Calculated properties

According to LAK on r2SCAN geometries, an O atom (bonded to 1 Ga and 2 Zn at 1.83 to 1.92 Å) in non-crystalline Ga-Zn oxide of metal composition Ga:Zn = 5:1 (non-defective cell, melt-quench realization 2) (remark: such values missed their lab check; a learned potential made the glass) has a C_Q(¹⁷O) of 4.03 MHz.
At the LAK on r2SCAN geometries level, an O atom (bonded to 1 In, 1 Ga and 2 Zn; 2.69 Å from the defect) at an O vacancy (charge +2; the missing O was bonded to 1 In, 1 Ga and 1 Zn; nearest metals Ga at 1.8 Å, Zn at 1.8 Å, In at 2.2 Å, Zn at 2.8 Å and Zn at 3.3 Å) in amorphous InGaZnO4 of low density (5.53 g/cm³) (remark: such values missed their lab check; a learned potential made the glass) shows a C_Q(¹⁷O) of -2.98 MHz.
At the HSE06 on r2SCAN geometries level, an O atom (bonded to 2 In and 2 Ga at 1.83 to 2.24 Å) in non-crystalline In-Ga oxide of metal composition In:Ga = 1:2 (non-defective cell, melt-quench realization 2) (remark: such values missed their lab check; a learned potential made the glass) shows a C_Q(¹⁷O) of -2.58 MHz.
At the LAK on r2SCAN geometries level, an O atom (bonded to 3 In and 1 Zn; 3.35 Å from the defect) at interstitial H (charge -1; as a hydroxyl; nearest metals In at 2.6 Å, In at 2.8 Å, Zn at 2.8 Å, In at 2.9 Å and Zn at 3.0 Å) in amorphous In-Ga-Zn-O (In:Ga:Zn = 4:2:3) (remark: such values missed their lab check; a learned potential made the glass; it may ionize in a larger cell; metals trap two of the electrons, and in HSE06 such forms are almost never as stable as charge +1) shows a C_Q(¹⁷O) of 2.41 MHz.
At the LAK on r2SCAN geometries level, an O atom (bonded to 1 In and 2 Ga; 2.98 Å from the defect) at an O vacancy (charge +2; the missing O was bonded to 1 In and 2 Ga; nearest metals Ga at 2.0 Å, Ga at 2.1 Å, In at 2.2 Å, Ga at 3.2 Å and In at 3.2 Å) in amorphous In-Ga oxide (In:Ga = 3:1) (remark: such values missed their lab check; a learned potential made the glass; the sign means little, as η is near 1) shows a C_Q(¹⁷O) of 4.29 MHz.
According to r²SCAN, an O atom (bonded to 1 In, 2 Ga and 1 Zn; 2.41 Å from the defect) at interstitial H (charge -1; as H on metal; nearest metals Ga at 1.7 Å, In at 2.1 Å, In at 2.4 Å, Zn at 2.8 Å and In at 3.0 Å) in amorphous In-Ga-Zn-O (In:Ga:Zn = 1:2:1) (remark: such values missed their lab check; a learned potential made the glass; usually not the lowest form at this charge; includes a lasting rearrangement of the glass) has a C_Q(¹⁷O) of -2.94 MHz and an electric field gradient asymmetry parameter of 0.71.
At the LAK on r2SCAN geometries level, an O atom (neighbours Ga at 1.91 Å (which has 4 O), Zn at 2.01 Å (4 O), Zn at 2.06 Å (3 O), In at 2.19 Å (4 O); 2.62 Å from the defect) at an O vacancy holding one H (charge +1; as H on metal; the missing O was bonded to 2 In and 2 Zn; nearest metals Zn at 1.8 Å, In at 2.1 Å, In at 2.3 Å, Zn at 2.5 Å and In at 3.1 Å) in amorphous In-Ga-Zn-O (In:Ga:Zn = 1:1:2) (remark: such values missed their lab check; a learned potential made the glass) shows a C_Q(¹⁷O) of -3.29 MHz and an electric field gradient asymmetry parameter of 0.11.
According to LAK on r2SCAN geometries, an O atom (bonded to 3 Ga; 3.71 Å from the defect) at interstitial H (charge +1; as a hydroxyl; nearest metals Ga at 2.4 Å, Ga at 2.5 Å, Ga at 2.6 Å, Ga at 2.6 Å and Ga at 2.7 Å) in amorphous Ga2O3 (remark: such values missed their lab check; a learned potential made the glass) has a C_Q(¹⁷O) of 5.40 MHz.
At the LAK on r2SCAN geometries level, an O atom (bonded to 4 Zn; 3.12 Å from the defect) at an O vacancy (charge 0; the missing O was bonded to 3 In and 1 Zn; nearest metals Zn at 1.9 Å, In at 2.1 Å, In at 2.2 Å, In at 2.7 Å and Zn at 3.3 Å) in non-crystalline In-Zn oxide of metal composition In:Zn = 1:1 (remark: such values missed their lab check; a learned potential made the glass; the structure isn't a minimum in HSE06; it may ionize in a larger cell) shows a C_Q(¹⁷O) of 2.69 MHz.
At the LAK on r2SCAN geometries level, an O atom (bonded to 2 In and 1 Ga; 2.75 Å from the defect) at interstitial H (charge -1; as a hydroxyl; nearest metals Ga at 2.4 Å, In at 2.4 Å, Zn at 2.6 Å, In at 2.8 Å and In at 3.1 Å) in amorphous In-Ga-Zn-O (In:Ga:Zn = 10:1:1) (remark: such values missed their lab check; a learned potential made the glass; metals trap two of the electrons, and in HSE06 such forms are almost never as stable as charge +1; includes a lasting rearrangement of the glass) shows a C_Q(¹⁷O) of 5.05 MHz.
At the HSE06 on r2SCAN geometries level, an O atom (bonded to 4 Zn; 2.58 Å from the defect) at an O vacancy holding two H (charge 0; as two H on metals; the missing O was bonded to 1 In and 3 Zn; nearest metals Zn at 1.9 Å, Zn at 2.1 Å, Zn at 2.3 Å, In at 2.6 Å and Zn at 3.1 Å) in amorphous In-Ga-Zn oxide (In:Ga:Zn = 1:1:4) (remark: such values missed their lab check; a learned potential made the glass) shows a C_Q(¹⁷O) of -2.25 MHz.
At the r²SCAN level, an O atom (bonded to 1 In and 2 Ga at 1.87 to 2.22 Å) in amorphous In-Ga-Zn-O (In:Ga:Zn = 2:2:1) (non-defective cell, melt-quench realization 8) (remark: such values missed their lab check; a learned potential made the glass) shows a C_Q(¹⁷O) of 6.64 MHz and an electric field gradient asymmetry parameter of 0.14.
According to HSE06 on r2SCAN geometries, an O atom (bonded to 1 In, 1 Ga and 1 Zn at 1.84 to 2.16 Å) in amorphous In-Ga-Zn-O (In:Ga:Zn = 1:3:2) (non-defective cell, melt-quench realization 2) (remark: such values missed their lab check; a learned potential made the glass) has a C_Q(¹⁷O) of 5.50 MHz.
At the r²SCAN level, an O atom (bonded to 1 In, 2 Ga and 1 Zn at 1.99 to 2.19 Å) in amorphous In-Ga-Zn-O (In:Ga:Zn = 3:2:1) (non-defective cell, melt-quench realization 2) (remark: such values missed their lab check; a learned potential made the glass) shows a C_Q(¹⁷O) of 3.46 MHz and an electric field gradient asymmetry parameter of 0.53.
According to r²SCAN, an O atom (bonded to 3 Ga at 1.83 to 2.00 Å) in non-crystalline Ga-Zn oxide of metal composition Ga:Zn = 1:1 (non-defective cell, melt-quench realization 2) (remark: such values missed their lab check; a learned potential made the glass) has a C_Q(¹⁷O) of -2.61 MHz and an electric field gradient asymmetry parameter of 0.62.
At the r2SCAN with semicore states level, an O atom (bonded to 2 In and 1 Zn at 1.93 to 2.03 Å) in non-crystalline In-Zn oxide of metal composition In:Zn = 5:1 (non-defective cell, melt-quench realization 1) (remark: such values missed their lab check; a learned potential made the glass) shows a C_Q(¹⁷O) of 5.29 MHz.
According to LAK on r2SCAN geometries, an O atom (bonded to 1 Ga and 3 Zn; to 1 Ga and 2 Zn without the defect; 3.96 Å from the defect) at an O vacancy (charge +2; the missing O was bonded to 1 In and 3 Zn; nearest metals Zn at 2.2 Å, In at 2.3 Å, Zn at 2.5 Å, Zn at 2.5 Å and Zn at 3.4 Å) in amorphous In-Ga-Zn oxide (In:Ga:Zn = 3:1:2) (remark: such values missed their lab check; a learned potential made the glass) has a C_Q(¹⁷O) of 4.92 MHz.
According to HSE06 on r2SCAN geometries, an O atom (neighbours Zn at 1.84 Å (which has 4 O), Zn at 1.89 Å (4 O), Zn at 1.91 Å (3 O); 2.93 Å from the defect) at interstitial H (charge -1; as H on metal; nearest metals Zn at 1.6 Å, Zn at 1.7 Å, Zn at 3.2 Å, Zn at 3.2 Å and Zn at 3.2 Å) in non-crystalline Ga-Zn oxide of metal composition Ga:Zn = 1:5 (remark: such values missed their lab check; a learned potential made the glass; usually not the lowest form at this charge) has a C_Q(¹⁷O) of 5.06 MHz and an electric field gradient asymmetry parameter of 0.01.